formula & theory & result \\
\hline
ZrSi2 (010) deposited on SrS (100) & r2SCAN+rVV10 & minimum atom–atom distance between film and substrate 2.83 Å \\
LaZn (100) deposited on SrGd2O4 (001) & r2SCAN+rVV10 & minimum atom–atom distance between film and substrate 1.96 Å; interfacial dipole 1.99 eV \\
PrPt2 (100) deposited on SrHBr (001) & r2SCAN+rVV10 & minimum atom–atom distance between film and substrate 2.77 Å; interfacial dipole 0.512 eV \\
Pm-3m Pd3Sn(100) on Pnma SrHfO3(010) & r2SCAN+rVV10 & minimum atom–atom distance between film and substrate 2.21 Å; interfacial dipole 0.784 eV \\
Pm-3n V3Sn(110) on F-43m BeS(110) & r2SCAN+rVV10 & minimum atom–atom distance between film and substrate 2.26 Å; interfacial dipole -0.357 eV \\
NiSi2 (111) deposited on BeO (11-20) & r2SCAN+rVV10 & minimum atom–atom distance between film and substrate 1.86 Å; interfacial dipole 1.01 eV \\
YCu5 (0001) deposited on Mg4Nb2O9 (0001) & r2SCAN+rVV10 & minimum atom–atom distance between film and substrate 2.40 Å; interfacial dipole 2.50 eV \\
Mg (10-10) deposited on AlGaN2 (010) [wurtzite (10-10)] & r2SCAN+rVV10 & minimum atom–atom distance between film and substrate 2.01 Å; interfacial dipole -1.02 eV \\
Fm-3m Au(111) on P63/mmc WSe2(0001) & r2SCAN+rVV10 & minimum atom–atom distance between film and substrate 2.96 Å; interfacial dipole 0.870 eV \\
MoSi2 (001) deposited on AlSb (110) & r2SCAN+rVV10 & minimum atom–atom distance between film and substrate 2.46 Å; interfacial dipole -0.0890 eV \\
YP (100) deposited on GaP (110) & r2SCAN+rVV10 & minimum atom–atom distance between film and substrate 2.22 Å; interfacial dipole -0.574 eV \\
I4/mmm In(101) on P63/mmc Al5C3N(0001) & r2SCAN+rVV10 & minimum atom–atom distance between film and substrate 2.77 Å; interfacial dipole 0.986 eV \\
Ta3Al2C (100) deposited on KCl (100) & r2SCAN+rVV10 & minimum atom–atom distance between film and substrate 2.60 Å; interfacial dipole 2.27 eV \\
Ti (0001) deposited on K2O (111), lattice match 2 & r2SCAN+rVV10 & minimum atom–atom distance between film and substrate 3.71 Å; interfacial dipole 2.50 eV \\
Ta3S2 (010) deposited on LiBr (100) & r2SCAN+rVV10 & minimum atom–atom distance between film and substrate 3.14 Å; interfacial dipole -0.109 eV \\
Ti (0001) deposited on LiOH (001) & r2SCAN+rVV10 & minimum atom–atom distance between film and substrate 1.83 Å; interfacial dipole 3.31 eV \\
IrO2 (100) deposited on YScO3 (100) & r2SCAN+rVV10 & minimum atom–atom distance between film and substrate 1.95 Å; interfacial dipole 2.01 eV \\
SnO2 (100) deposited on SiO2 (001) (P41212) & r2SCAN+rVV10 & minimum atom–atom distance between film and substrate 1.67 Å; interfacial dipole -3.63 eV \\
rhombohedral Al2O3 (01-12) deposited on trigonal GeO2 (10-11) & r2SCAN+rVV10 & minimum atom–atom distance between film and substrate 1.77 Å \\
Nb3Al2C (110) deposited on BaSnO3 (110) & r2SCAN+rVV10 & minimum atom–atom distance between film and substrate 1.77 Å; interfacial dipole -0.581 eV \\
Cr3C2 (001) deposited on cubic C (100) & r2SCAN+rVV10 & minimum atom–atom distance between film and substrate 1.49 Å \\
AlNbO4 (20-1) deposited on trigonal SiO2 (10-10) & r2SCAN+rVV10 & minimum atom–atom distance between film and substrate 1.63 Å \\
Co2AlSi2 (0001) deposited on AlN (10-10) & r2SCAN+rVV10 & minimum atom–atom distance between film and substrate 1.79 Å; interfacial dipole 1.30 eV \\
bcc W (110) deposited on SrSb2O6 (10-11) & r2SCAN+rVV10 & minimum atom–atom distance between film and substrate 2.00 Å; interfacial dipole 0.897 eV \\
I4/mmm WSi2(101) on F-43m InP(110) & r2SCAN+rVV10 & minimum atom–atom distance between film and substrate 2.22 Å; interfacial dipole 0.919 eV \\
P4/mmm Ba2Nb5O9(001) on P42/mnm ZnSb2O6(100) & r2SCAN+rVV10 & minimum atom–atom distance between film and substrate 1.78 Å; interfacial dipole -3.11 eV \\
Fm-3m TiN(100) on P63/mmc K3Sb(10-10), fit 4 & r2SCAN+rVV10 & minimum atom–atom distance between film and substrate 2.95 Å; interfacial dipole 0.958 eV \\
ZrRu (110) deposited on AlGaN2 (100) [wurtzite (11-20)], lattice match 4 & r2SCAN+rVV10 & minimum atom–atom distance between film and substrate 2.11 Å; interfacial dipole -0.0991 eV \\
Ta2C (10-10) deposited on cubic C (111), lattice match 4 & r2SCAN+rVV10 & minimum atom–atom distance between film and substrate 2.10 Å \\
NbGa3 (112) deposited on AlN (11-20) & r2SCAN+rVV10 & minimum atom–atom distance between film and substrate 2.11 Å; interfacial dipole 0.415 eV \\
Pbcn Mo2C(010) on Fd-3m C(110), fit 2 & r2SCAN+rVV10 & minimum atom–atom distance between film and substrate 1.60 Å \\
Ag (111) deposited on TeO3 (0001) & r2SCAN+rVV10 & minimum atom–atom distance between film and substrate 2.23 Å; interfacial dipole -3.46 eV \\